Task: estimate the r2SCAN result for Al2GaB2N5 [Imm2].
Answer: volume 8.6 Å³ per atom